Simulation summary

Calculations on HfY₃P₄ in Cmmm with r2SCAN yield a cell volume per atom of 21.4 Å3/atom.
With r2SCAN+rVV10, we obtain for C₃H₆BiN₉O in P2₁/c an effective mass of electrons of 2.70 m₀.